crystal, space group, system, theory, mean density of states in a window of roughly ±0.4 eV centred on E_F [states/eV per atom]
Zr-Ag-In compound Zr6AgIn, Pm-3, -, DFT (LDA), 1.015
Zr2TiMo3N6 (zirconium titanium molybdenum nitride), P312, "neutral V_Mo (site 2 of 3), 36 atoms per supercell", r2SCAN+D3(BJ), 0.352